CaMg6Zn6 (P6/mmm) / GGA-PBEsol / ΔHf -0.1 eV atom⁻¹
InNiSb (F-43m) / PBEsol+DMFT / largest lasting magnetic moment of any d shell in the paramagnetic regime 0.059 μB / largest instantaneous d-shell moment m_inst 0.953 μB / mass enhancement factor 1.168
Au2Ag3Zn6, film, in (001) orientation,, ≈10-Å-thick layer with the outermost Au substituted by Cu, indices in the ordered crystal's lattice basis / HSE06 hybrid DFT / calculated energy gap 0.0 eV
Y4Zn3Sn (R-3m), (10-10) surface, 5.8 Å film / HSEsol / calculated energy gap 0.0 eV